r²SCAN ΔSCF predicts that the vacancy-C pair (V_Si–C_Si) in low quartz (SiO2) (charge 0, atom: O with 2 O at 1.42 to 1.49 Å, part of the defect) (remark: such values missed their lab check) has an O 1s core-level shift (CLS) referenced to the ideal bulk crystal of 2.66 eV, an initial-state contribution to the O 1s core-level shift relative to the perfect crystal of 3.52 eV and a ΔEB(O 1s) due to final-state effects (vs. the pristine host) of -0.86 eV.
CCSD(T)//PBE0-D3(BJ) predicts that the gas-phase reaction GeCl3(NCO) → GeCl3 + NCO (remark: not checked against measurements) has a bond dissociation energy at 298 K (as an enthalpy) of 387.6 kJ mol⁻¹.
r2SCAN gives an In atom (bonded to 6 O; 3.09 Å from the defect) at interstitial H (charge -1; as H on metal; nearest metals In at 2.0 Å, In at 2.0 Å, Zn at 2.4 Å, Zn at 2.9 Å and In at 3.1 Å) in amorphous InGaZnO4 with a low mass density of 5.53 g cm⁻³ (remark: such values missed their lab check, which had only other elements; a learned potential made the glass; usually not the lowest form at this charge) an indium-115 quadrupolar coupling C_Q of -312 MHz and a quadrupolar asymmetry parameter ηQ of 0.65.
RPBE//rev-vdW-DF2 predicts that CH3NCH2(a) → CH3NCH(a) + H(a) on the Si-terminated (10-12) face of NbSi2 (remark: not checked against measurements) has a ΔE_rxn (species adsorbed separately) of -0.01 eV.